{"formula": "trigonal diniobium nitride (Nb2N)", "sg": "P-31m, No. 162", "case": "Au atom occupying a Nb lattice site", "xc": "RPBE on r2SCAN geometries", "remark": "not checked against measurements", "solution energy of Au relative to bulk Au and bulk Nb [eV]": 3.09}
{"formula": "the reaction Mo(N(CH3)2)4(NH3)* → Mo(N(CH3)2)4(NH2)* + H* on Mo/N-terminated β-Mo2N(001)", "xc": "r2SCAN+rVV10//rev-vdW-DF2", "remark": "this method puts whole depositions too far uphill; may include the slab's own magnetism", "reaction energy at infinite separation of the adsorbed species [eV]": -1.38}
{"formula": "(La, Cl)-codoped Pbcn ZrO2 with 6.25% of the cations replaced by La and 3.12% of the anions by Cl", "case": "stress-free, one quasi-random Zr30La2O62Cl2 cell", "xc": "DFT (r2SCAN)", "remark": "not checked against measurements", "relative energy (polar Pca2_1 phase = 0) [meV per formula unit]": 20.0}
{"formula": "amorphous InZnO_x (In/Zn = 1/2)", "case": "O atom (neighbours Zn at 2.02 Å (which has 4 O), Zn at 2.02 Å (4 O), Zn at 2.05 Å (4 O), In at 2.15 Å (5 O); 1.66 Å from the defect) at an O vacancy (charge +2; the missing O was bonded to 1 In and 3 Zn; nearest metals Zn at 1.8 Å, In at 2.5 Å, Zn at 2.5 Å, Zn at 2.6 Å and In at 3.3 Å), 1 eV broadening, energy scale calibrated to ZnO's measured peak", "xc": "r2SCAN with a full core hole", "remark": "not checked against measurements; a learned potential made the glass; includes a lasting rearrangement of the glass", "O K-edge absorption cross section at the 1st of 3 peaks [Mb]": 0.87, "maximum cross-section σ_max of O K-edge absorption peak 2 of 3 [Mb]": 0.85, "σ_peak (O K-edge XAS, peak 3 of 3) [Mb]": 0.41}
{"formula": "wurtzite AlN", "sg": "P63mc", "case": "Mn on Al's site, charge +2, spin 1, about C3v symmetry, nucleus: Al with 4 N at 1.86 to 2.00 Å, 3.1 Å from the atom with the most spin, mean of 3 alike", "xc": "hybrid DFT (HSE06)", "²⁷Al nuclear quadrupole coupling constant (NQCC) [MHz]": 11.2, "asymmetry of the EFG tensor": 0.07, "N↑ − N↓ in the atom's Voronoi cell [electrons]": 0.006, "s-projected spin magnetization within the atom's PAW sphere [electrons]": 0.002, "p contribution to the site's PAW-sphere spin magnetisation [electrons]": 0.003}
{"formula": "hydroxylated α-Al2O3(0001) surface with 15.3 nm⁻² of bridging OH", "case": "reaction O-H* + GeCl4 → O-GeCl3* + HCl (first ligand exchange), 1.37 nm² cell", "xc": "HSE06-D3(BJ)//r2SCAN+rVV10", "remark": "r2SCAN+rVV10 missed its lab check on barriers", "energy barrier relative to the adsorbed reactants [eV]": 0.58, "ΔE‡ relative to separated reactants [eV]": -0.04, "overall ΔE‡ including the desorption step (greatest rise from any state to any that follows it) [eV]": 0.60}
{"formula": "hydroxylated monoclinic-phase ZrO2(-111) at 4.5 bridging OH per nm²", "case": "reaction O-H* + AlMe2(OiPr) → O-AlMe(OiPr)* + CH4 (first ligand exchange), 1.33 nm² cell", "xc": "HSE06-D3(BJ)//r2SCAN+rVV10", "vacuum-referenced LUMO level of the slab after the step and desorption of any gaseous product [eV]": -1.67}
{"formula": "elementary step SiHBr3* + * → SiHBr2* + Br* on W(110)", "xc": "optB88-vdW//rev-vdW-DF2", "remark": "not checked against measurements", "reaction energy at infinite separation of the adsorbed species [eV]": -2.85}
{"formula": "zircon (ZrSiO4)", "case": "Al–Al complex (Al_Si–Al_Si), charge -1, spin 1/2, about Cs symmetry, nucleus: Zr with 8 O at 2.08 to 2.32 Å, 2.22 Å from the atom with the most spin", "xc": "PBEsol on HSE06 geometries", "remark": "this charge is never the stable one; the isotropic part is numerically unsure by about 3 MHz; the isotropic part lacks core polarization", "isotropic hyperfine parameter a for zirconium-91 [MHz]": 5.92}
{"formula": "hydroxylated monoclinic HfO2(001), with 7.6 bridging OH per nm²", "case": "band of the O-H stretch of weakly hydrogen-bonded OH bonded to two Hf (one mode per cell) at the reacting site before the step O-H* + O-MoO2Cl* → (O)2MoO2* + HCl (earlier: MoO2Cl2 binds at O-H and loses Cl as HCl), 1.1 nm² cell", "xc": "r2SCAN+rVV10", "remark": "such values missed their lab check in r2SCAN+rVV10", "harmonic normal-mode frequency [cm^-1]": 3733, "harmonic frequency of the deuterated isotopologue (D replacing H) [cm^-1]": 2718}
{"formula": "Ga on Hf's site near the interface of amorphous HfO2 on amorphous InGaZnO4", "case": "2.0 Å into the amorphous HfO2 from interface 2, at a site bonded to 6 O", "xc": "hybrid DFT (HSE06)", "remark": "one site in one model; a metastable level; this method missed its lab check", "thermodynamic transition level ε(0/-1) relative to the valence band maximum of amorphous InGaZnO4 [eV]": 1.00, "trap level (0/-1) below EC of a-InGaZnO4 [eV]": 1.62, "thermodynamic transition level ε(0/-1) relative to the valence band maximum of amorphous HfO2 [eV]": 0.52, "trap level (0/-1) below EC of a-HfO2 [eV]": 5.03}
{"formula": "SiO2(101) (α-cristobalite, single SiOH: 4.9 nm⁻²)", "case": "C atom (in a molecule with no bond to the surface; bonded to 3 H and C; C-C 1.52 Å) of intact adsorbed Zr(NEtMe)4, coverage 0.61 per nm²", "xc": "r2SCAN ΔSCF on r2SCAN+rVV10 geometries", "remark": "its lab check passed, but had no case like this; at best metastable, as a reacted form is lower", "EB(C 1s) (adsorbate-free surface E_vac = 0, calibrated to one experimental line) [eV]": 290.49}
{"formula": "CH2CHCHCCH2 adsorbed on Al/Cu-terminated η2-CuAl(001) (axes b < c < a)", "xc": "r2SCAN+rVV10//rev-vdW-DF2", "remark": "the same calculation in rev-vdW-DF2 missed its lab check", "chemisorption or physisorption energy (negative if bound) [eV]": -2.61, "formation energy referenced to gas-phase CH4 and H2 [eV]": 5.39}
{"formula": "amorphous In-Ga-Zn oxide (In:Ga:Zn = 3:1:2)", "case": "O atom (bonded to 2 In and 2 Zn; 2.96 Å from the defect) at an O vacancy (charge 0; the missing O was bonded to 2 In, 1 Ga and 1 Zn; nearest metals In at 1.7 Å, Ga at 1.8 Å, In at 2.7 Å, Zn at 2.7 Å and Ga at 3.6 Å)", "xc": "LAK on r2SCAN geometries", "remark": "such values missed their lab check; a learned potential made the glass", "oxygen-17 quadrupolar coupling C_Q [MHz]": -3.76}
{"formula": "anatase titanium dioxide", "sg": "I41/amd, No. 141", "case": "Ni atom occupying a Ti lattice site, net spin 1 μB at charge +1 and 0 μB at charge 0", "xc": "DD-r2SCAN", "remark": "the same atoms are lower as another defect; a lower electronic state was found; the host also self-traps holes; from an extrapolated curve; such barriers missed their lab check, and real ones can be far lower", "classical barrier for hole capture at charge state 0 (configuration-coordinate diagram) [eV]": 0.01, "hole capture barrier from Marcus theory (initial charge state 0) [eV]": 0.01}
{"formula": "ferroelectric Pca2_1 Hf0.5Zr0.5O2(001) film sandwiched between Ti-terminated TiN(111) electrodes under short-circuit conditions", "case": "8 cation planes thick, ordered alloy, rock-salt TiN strained to fit the film, abrupt single-domain model, polarization counted from cubic fluorite, with 1/2 H added for each outermost cation at its top interface, polarized toward the top interface", "xc": "r2SCAN+rVV10", "remark": "not checked against measurements", "Ez in the film (+z along the out-of-plane polarization) [MV/cm]": 2.6}